crystal  space group  system  theory  remark  result
an extra Co atom in organosilicate glass (SiCOH) with one methyl group to three Si  -  charge 0, mean over cells' lowest sites  r²SCAN  not checked against measurements; the glass is a bond-switching model  solution energy (against bulk Co) 3.50 eV; solution energy (against a free Co atom) -1.13 eV
Ni_i in amorphous HfAl₂O₅  -  charge q = -1, EF − E_VBM = Eg/2, mean of the per-cell minimum-energy sites  DD-PBE0 on r2SCAN geometries  not checked against measurements; a learned potential made the glass; the glass settled further in some cells  solution energy (against a free Ni atom) 0.08 eV
scandium trialuminide  Pm3̄m  substitutional bismuth impurity at the scandium site (Bi_Sc)  r²SCAN  not checked against measurements  solution energy (against bulk Bi and bulk Sc) 5.09 eV
RuTi  Pm3̄m  N bound to the Ti vacancy, N adjacent to 1 Ru and 4 Ti, one Ru_Ti antisite formed by Ru vacating its own site, E_f(vacancy) included, N source: NH₃ (releasing H₂), reference state for removed Ti: pure element  r2SCAN+rVV10 on rescaled r2SCAN geometries  not checked against measurements  solution energy (without zero-point energy) 4.21 eV; solution energy (with zero-point energy from r2SCAN) 3.80 eV
tungsten silicide  I4/mmm  interstitial sulfur (Sᵢ), most stable position, S coordination: 6 Si + 2 W, S source: S₂(g)  PBEsol on rescaled r2SCAN geometries  not checked against measurements  solution energy (without zero-point energy) 5.75 eV; solution energy (with zero-point energy from r2SCAN) 5.81 eV
cobalt disilicide  Fm3̄m  substitutional chromium impurity at the silicon site (Cr_Si), chemical-potential range limited by precipitation of the pure elements or by vacancies forming spontaneously, without other compounds as competing phases  RPBE on r2SCAN geometries  not checked against measurements  solution energy (Co-rich, Cr from bulk Cr) -0.01 eV; solution energy (Si-rich, Cr from bulk Cr) 0.61 eV
TaB2  P6/mmm  Zn on B's site  optB86b-vdW on r2SCAN geometries  not checked against measurements  solution energy (against bulk Zn and bulk B) 2.74 eV
titanium(IV) carbide  Fm3̄m  substitutional cadmium impurity at the carbon site (Cd_C), chemical-potential range limited by precipitation of the pure elements or by vacancies forming spontaneously, without other compounds as competing phases  r²SCAN  not checked against measurements  solution energy (Ti-rich, Cd from bulk Cd) 4.92 eV; solution energy (C-rich, Cd from bulk Cd) 5.73 eV
rhodium monosilicide  Pnma  substitutional tantalum impurity at the rhodium site (Ta_Rh), chemical-potential range limited by precipitation of the pure elements or by vacancies forming spontaneously, without other compounds as competing phases  r²SCAN  not checked against measurements; may not be converged with the cell's size  solution energy (Rh-rich, Ta from bulk Ta) 2.01 eV; solution energy (Si-rich, Ta from bulk Ta) 0.31 eV
nickel disilicide  Fm3̄m  substitutional zinc impurity at the silicon site (Zn_Si), chemical-potential range limited by precipitation of the pure elements or by vacancies forming spontaneously, without other compounds as competing phases  optB86b-vdW on r2SCAN geometries  not checked against measurements  solution energy (Ni-rich, Zn from bulk Zn) -0.86 eV; solution energy (Si-rich, Zn from bulk Zn) -0.37 eV
wolfram  Pm3̄n  substitutional titanium (Ti_W), lowest-energy inequivalent site  r²SCAN  not checked against measurements  solution energy (against bulk Ti) -0.45 eV
nickel monoaluminide  Pm3̄m  substitutional lanthanum impurity at the nickel site (La_Ni)  PBEsol on r2SCAN geometries  not checked against measurements; may not be converged with the cell's size  solution energy (against bulk La and bulk Ni) 5.72 eV
platinum dialuminide  Fm3̄m  substitutional bismuth impurity at the platinum site (Bi_Pt), chemical-potential range limited by precipitation of the pure elements or by vacancies forming spontaneously, without other compounds as competing phases  PBEsol on r2SCAN geometries  not checked against measurements  solution energy (Pt-rich, Bi from bulk Bi) 3.10 eV; solution energy (Al-rich, Bi from bulk Bi) 0.50 eV
gold dialuminide  Fm3̄m  substitutional nickel impurity at the gold site (Ni_Au)  RPBE on r2SCAN geometries  not checked against measurements  solution energy (against bulk Ni and bulk Au) -0.19 eV
extra Y atom in organosilicate glass (SiCOH), CH₂ bridge fraction 25%  -  charge q = +3, EF − E_VBM = Eg/2, mean of the per-cell minimum-energy sites  HSE06 on r2SCAN geometries  not checked against measurements; the glass is a bond-switching model  solution energy (against a free Y atom) -1.82 eV
iridium(IV) oxide  P4₂/mnm  B bound to the Ir vacancy, B coordinated by 3 O, vacancy formation energy included, B from B₂H₆ releasing H₂, removed Ir referenced to elemental Ir  RPBE on rescaled r2SCAN geometries  not checked against measurements  solution energy (without zero-point energy) -1.70 eV; solution energy (with zero-point energy from r2SCAN) -1.98 eV